Computed values

- CsSr2BiO5 (Immm, No. 71): DFT (r2SCAN) formation energy from the elements -2.14 eV per atom
- CrPt9Ag2 (P4/mmm, No. 123), spins ferromagnetic: DFT (LDA) (remark: doubtful: it includes the strain energy of another functional's geometry) formation energy from the elements -0.05 eV per atom
- PbGe8Si3 (P3m1, No. 156): MACE-MPA-0 (machine-learned potential) formation energy from the elements 0.10 eV per atom
- VRhCoPt (Pmmm, No. 47): DFT (PBEsol) formation energy from the elements -0.38 eV per atom